Calculated properties

At the DFT-r2SCAN level, CsF2 (I4/mmm) ([110], [001] shear strain component = +3.6%) shows a theoretical band gap of 0.00 eV.